First-principles data

crystal & symmetry & theory & formation energy [eV per atom] & experiment \\
\hline
monoclinic RaZr$_4$S$_8$ & P2/m, #10 & r2SCAN & -1.9 & - \\
tetragonal Nb$_4$WRe$_2$Ru & I4/mmm, #139 & r2SCAN & -0.3 & - \\
tetragonal Zr$_2$TcAu & P4/mmm, #123 & r2SCAN & -0.5 & - \\
orthorhombic AlBr$_3$ & Imm2, #44 & r2SCAN+rVV10 & -1.2 & AlBr3 (P21/c): formation enthalpy = -511 kJ/mol, or -1.32 eV/atom (298 K) \\
ZrGeO4 & Cmmm & r2SCAN & -2.7 & - \\
rhombohedral InAsTe$_2$ & R-3m, #166 & HSE06+D3 & -0.1 & - \\
trigonal Li$_2$MnZr$_2$I$_{12}$ & P-31m, #162 & r2SCAN+rVV10 & -1.1 & - \\
monoclinic Nb$_4$MoSb$_2$Te$_2$ & C2/m, #12 & r2SCAN+rVV10 & -0.3 & - \\
hexagonal Sc$_7$Zr$_3$Si$_6$ & P-62m, #189 & r2SCAN & -0.8 & - \\
HgCd & P4/mmm & r2SCAN & 0.0 & HgCd (β): formation enthalpy = -8.7 kJ/mol (298 K, relative to liquid Hg) \\
monoclinic SbI$_3$ & C2/m, #12 & r2SCAN+rVV10 & -0.3 & SbI3 (hexagonal, R-3): formation enthalpy = -100.4 kJ/mol (298 K) \\
orthorhombic MnPu$_2$N$_3$ & Immm, #71 & r2SCAN & -1.4 & - \\